- Cu2FeBr4 (I-42m): r2SCAN+U+rVV10 computed least direct gap 1.59 eV